Calculations on 2H-NbLiS2 with HSE06 + SOC yield a thermoelectric power of the undoped crystal at 600 K of -26 μV/K and a thermoelectric power of the undoped crystal at 900 K of -8 μV/K.

Calculations on Cu2HgSiSe4 [I-42m] with HSE06 + SOC yield a Seebeck coefficient Sa of the undoped material at 600 K of -534 μV/K, a Seebeck coefficient Sa of the undoped material at 900 K of -360 μV/K, an undoped thermopower at 600 K with ∇T along c of -466 μV/K and an undoped thermopower at 900 K with ∇T along c of -301 μV/K.